DFT results

Task: estimate the DFT (r2SCAN) result for Sc6Ir2O in P21/c.
Answer: density 6.66 g/cm³, energy above competing phases 35 meV/atom, cohesive energy 5.87 eV/atom and states at Fermi level 0.72 per eV per atom

Q: What does hybrid DFT (HSE06) give for warwickite-type MgGaO(BO3)?
A: The theoretical band gap is 5.29 eV.

Task: estimate the r2SCAN+rVV10 result for the (100) facet of Ba3Bi2NbO9 in C2/m.
Answer: surface energy 0.66 J/m²

Q: What does r2SCAN+rVV10 give for Cu2InBSe4 in I-4?
A: The mean electron mass is 0.13 electron masses.

Q: What does r2SCAN+rVV10 give for the (101) facet of Li2BeI4 in I-42m?
A: The ionization potential is 6.62 eV.

Q: What does r2SCAN+U give for Mn3Cr(PO4)4 in P1?
A: The net moment is 0.04 μB per atom.

Task: estimate the r2SCAN+rVV10 result for Li4Co3Fe3Sb2O16 in P1.
Answer: quadrupole coupling of ¹²¹Sb 2.14 mm/s

Task: estimate the hybrid DFT (HSE06) result for corundum-type Lu2S3.
Answer: theoretical band gap 3.52 eV
Experimentally, it has a band gap of 3.18 eV (corundum).

Task: estimate the TASK result for Al2GeO4 in Ama2.
Answer: theoretical excess of the least direct gap over the band gap in TASK 0.08 eV

Q: What does r2SCAN, from the optical spectrum give for InHf3N2 in P6_3/mmc (wavelength: 633, thickness: 10)?
A: The plasma energy of the free electrons is 3.04 eV.

Task: estimate the AMSET without the carriers' screening of phonons (r2SCAN's bands fitted to HSE06's, with spin-orbit coupling) result for ZnSiSb2 in I-42d.
Answer: Seebeck coefficient with 10¹⁹ electrons per cm³ at 600 K by AMSET -420 μV/K and rate at which polar phonons scatter electrons in the pure crystal at 600 K 9.7 per ps

Task: estimate the hybrid DFT (HSE06) result for Rb3NaTe2 in Ibam.
Answer: net moment 0.00 μB per atom

Task: estimate the DFT (r2SCAN) result for CdBeS2 in Pna2_1 (temperature: 300, carriers: holes, doping: 19).
Answer: ratio of the best axis's peak power factor with holes at 300 K by AMSET to the worst axis's at that doping 1.8, peak figure of merit with holes at 300 K for an assumed lattice 0.25, holes' deformation potential 1.6 eV, electronic permittivity, as AMSET was given it 5.3 and static permittivity, as AMSET was given it 8.8

Task: estimate the DFT (r2SCAN) result for HfZr5C5 in Cm.
Answer: energy of formation -0.98 eV per atom

Q: What does hybrid DFT (HSE06) give for PbBi2O6 in P4_2/mnm?
A: The net moment is 0.00 μB per atom.

Q: What does Meep, on r2SCAN give for TaWSe4 in P-6m2 (gap: HSE06, wavelength: 450, period: 100, width: 30, height: 150)?
A: The wire-grid extinction ratio at 450 nm is 19.2 dB and the wire-grid transmittance at 450 nm is 79 %.